According to HSE06 on r2SCAN geometries, an O atom (neighbours Zn at 1.93 Å (which has 4 O), In at 2.09 Å (4 O), In at 2.13 Å (5 O); 2.8 Å from the defect) at an O vacancy (charge +1; the missing O was bonded to 2 In and 1 Ga; nearest metals Ga at 2.0 Å, In at 2.3 Å, In at 2.6 Å, Zn at 2.8 Å and In at 3.1 Å) in amorphous InGaZnO4 (cooled at 270 K/ps) (remark: a learned potential made the glass; this form is never the stable one in HSE06) has a Ns↑ − Ns↓ in the atom's PAW sphere of 0.006 electrons and an atomic p spin population (PAW sphere) of 0.037 electrons.